Computed values

At the DFT-r2SCAN level, Ca4PdCu3 [Pmm2] shows a shortest Cu–Cu distance of 2.44 Å, a distance between the nearest palladium and copper atoms of 2.56 Å, a distance between the nearest calcium and copper atoms of 2.97 Å and a distance between the nearest calcium and palladium atoms of 3.03 Å.